Simulation summary

According to ωB97X-D3(BJ), gaseous Hf(OMe)4(OH2)⁻ (doublet, anion of: aquatetramethoxohafnium) (remark: more diffuse functions might bind the anion more; the ion is at best metastable) has a shortest Hf-O distance (center to ligand) of 1.946 Å, a longest Hf-O distance (center to ligand) of 2.326 Å, a smallest O-Hf-O angle of 77 degrees and a largest O-Hf-O angle of 169 degrees. At the ωB97X-D3(BJ) level, gaseous Hf(OMe)4(CO)⁺ (doublet, cation of: carbonyltetramethoxohafnium) shows a shortest Hf-O distance (center to ligand) of 1.912 Å, a longest Hf-O distance (center to ligand) of 2.240 Å, a Hf-C distance (center to ligand) of 2.504 Å, a smallest C-Hf-O angle of 87 degrees, a largest C-Hf-O angle of 178 degrees and a smallest O-Hf-O angle of 91 degrees.